First-principles data

Ni2InGe in P21/m | r²SCAN+rVV10 | magnetic moment per atom: 0.00 μB per atom
tetragonal NaZnAs (sodium zinc arsenide) in P4/nmm | r²SCAN+rVV10 | magnetic moment per atom: 0.00 μB per atom
Ti2CS in P63/mmc | DFT (r2SCAN) | magnetic moment per atom: 0.00 μB per atom
tetragonal MnRuGa2 intermetallic in P4/mmm | DFT (r2SCAN) | magnetic moment per atom: 0.00 μB per atom
monoclinic AgIn3Sb2Te2 in C2 | r²SCAN+rVV10 | magnetic moment per atom: 0.00 μB per atom
orthorhombic Mn3Ni5 intermetallic in Cmmm | r²SCAN+rVV10 | magnetic moment per atom: 0.74 μB per atom
triclinic CdSnGeAsP in P1 | DFT (r2SCAN) | magnetic moment per atom: 0.00 μB per atom
tetragonal Cu3SiO4 in I-42m | r²SCAN+U+rVV10 | magnetic moment per atom: 0.00 μB per atom
CON6 in Pnma | r²SCAN+rVV10 | magnetic moment per atom: 0.00 μB per atom
rhombohedral Hf6O (hafnium oxide) in R-3 | DFT (r2SCAN) | magnetic moment per atom: 0.00 μB per atom
monoclinic LiCo2Ni8 intermetallic in C2/m | DFT (r2SCAN) | magnetic moment per atom: 0.83 μB per atom
tetragonal LaPdSb2 (lanthanum palladium antimonide) in P4/nmm | rev-vdW-DF2 | magnetic moment per atom: 0.00 μB per atom
orthorhombic RbSrBr3 (rubidium strontium bromide) in Cmcm | DFT (r2SCAN) | magnetic moment per atom: 0.00 μB per atom
V3CAs in Cmcm | DFT (r2SCAN) | magnetic moment per atom: 0.00 μB per atom
monoclinic SrMnP2O7 (strontium manganese diphosphate) in P2_1/c | r²SCAN+U | magnetic moment per atom: 0.00 μB per atom
cubic Co21Ge2B6 in Fm-3m | DFT (r2SCAN) | magnetic moment per atom: 0.85 μB per atom; vs expt.: saturation moment per atom 0.406 μB (tau (Cr23C6 type), per Co atom, extrapolated to 0 K and infinite field)
orthorhombic Fe3Pd5 intermetallic in Cmmm | DFT (r2SCAN) | magnetic moment per atom: 1.44 μB per atom
Bi2WO6 in Aea2 | r²SCAN+U | magnetic moment per atom: 0.00 μB per atom
orthorhombic SiSe (silicon monoselenide) in Cmc2_1 | r²SCAN+rVV10 | magnetic moment per atom: 0.00 μB per atom
trigonal CaZn2N2 (calcium zinc nitride) in P-3m1 | DFT (r2SCAN) | magnetic moment per atom: 0.00 μB per atom
cubic MnFe7 intermetallic in Im-3m | DFT (r2SCAN) | magnetic moment per atom: 2.78 μB per atom
β-gallium sesquiselenide | HSEsol | magnetic moment per atom: 0.00 μB per atom
orthorhombic CaZn2O3 (calcium zinc oxide) in Imm2 | DFT (r2SCAN) | magnetic moment per atom: 0.00 μB per atom
cubic VTc2Ge (vanadium technetium germanide) in Fm-3m | DFT (r2SCAN) | magnetic moment per atom: 0.00 μB per atom
orthorhombic HgCd2Te2S in Cmc2_1 | r²SCAN+rVV10 | magnetic moment per atom: 0.00 μB per atom
tetragonal SrPdIn3 intermetallic in I4mm | DFT (r2SCAN) | magnetic moment per atom: 0.00 μB per atom
monoclinic Sc3SiTe2 in C2/m | DFT (r2SCAN) | magnetic moment per atom: 0.00 μB per atom
Tm3RhO6 in R-3 | DFT (r2SCAN) (remark: 4f moments left out) | magnetic moment per atom: 0.00 μB per atom
rhombohedral Sn3Te4 (tin telluride) in R-3m | optB86b-vdW | magnetic moment per atom: 0.00 μB per atom
rhombohedral MgMnTi2O6 (magnesium manganese titanium oxide) in R3 | hybrid DFT (HSE06) | magnetic moment per atom: 0.00 μB per atom
orthorhombic lanthanum yttriate | r²SCAN+U | magnetic moment per atom: 0.00 μB per atom
oldhamite (calcium monosulfide) | r²SCAN+rVV10 | magnetic moment per atom: 0.00 μB per atom